First-principles data

crystal	symmetry	theory	min. optical phonon freq. at Γ (imag. as negative) [1/cm]
UV2	Fd-3m	SevenNet-0 (machine-learned potential)	54.64